Compound, Space group, Case, Method, Result, lab value
NiPdSi2, P21, "(001) facet, 9.3-Å-thick slab", GGA-PBEsol, average nearest-neighbour interatomic distance 2.382 Å; slab thickness between the outermost nuclei 7.311 Å; smallest interatomic separation 2.326 Å, -
LaNiBN, P4/nmm, "(100) surface, 7.4 Å film", DFT-LDA, surface energy per unit area 1.88 J m-2, -
Hg2K, Imma, "(110) facet, 10.8-Å-thick slab", GGA-PBEsol, work function φ 2.83 eV, -
HfSnGeSiO8, Pm, -, MACE-MPA-0+D3(BJ) (machine-learned potential), formation enthalpy -2.52 eV atom⁻¹, -
TlGaS2, P3m1, "sheet, 1 layer", PET-MAD-S 1.6+D3(BJ) (machine-learned potential), cleavage energy 0.35 J m-2, -
AlGaIn2P4, Cm, "(010) facet, 8.0-Å-thick slab", GGA-PBE, ionization energy 5.44 eV, -
ordered Sn0.5Si0.5O2, C2221, "Cl at the O position (Cl_O) (site 2 of 2), doped with 12.5% chlorine", DFT-LDA, net spin magnetization integrated over the cell 1 μ_B, -
ordered AlP0.2As0.8, I-4, "(100) facet, 4.5-Å-thick slab", HSE06@PBE, CBM depth below vacuum 4.71 eV, -
cubic perovskite barium ruthenate, Pm-3m, -, GGA-PBEsol, average DOS within approximately ±0.4 eV of the Fermi level 0.641 states/eV per atom; spin polarisation of the electronic states near the Fermi level 0.13 %; max. atomic spin moment m_s 0.768 μ_B, -
GaInAsSb, P3m1, "Sn at the Sb position (Sn_Sb), site fraction 1/9", GGA-PBE, energy of substitution 0.73 eV, -
Zn2HgCd2S5, R3m, "(11-20) facet, 8.0-Å-thick slab", PET-MAD-S 1.6 (machine-learned potential), surface energy per unit area 0.35 J m-2, -
CuPt-ordered In0.5Ga0.5P, R3m, "(11-20) facet, 8.0-Å-thick slab", DFT-LDA, ionization energy 5.51 eV, -
ordered Hf0.5Ti0.5N, P4/nmm, "(100) facet, 9.4-Å-thick slab", rev-vdW-DF2, average DOS within approximately ±0.2 eV of the Fermi level 0.392 states/eV per atom, -
V2NbHfO8, Pmmm, -, GGA-PBEsol, avg. distance from Nb to its 6 NNs 2.000 Å, -
molybdenum (Mo), -, "(110) surface slab, approx. thickness 9 Å, Nb instead of the outermost Mo", GGA-PBEsol, average DOS within approximately ±0.2 eV of the Fermi level 0.733 states/eV per atom, -
geikielite (MgTiO3), R-3, -, GGA-PBEsol, crystal density 3.912 g/cm^3; average nearest-neighbour interatomic distance 1.901 Å; unit-cell parameter a 5.050 Å; length of lattice vector c 13.85 Å; avg. distance from Ti to its 6 NNs 1.980 Å, "density 3.91 g/cm³ (hexagonal), a = 5.054, c = 13.905 Å (geikielite, powder, 298 K, after cooling from 890 C, X-ray diffraction)"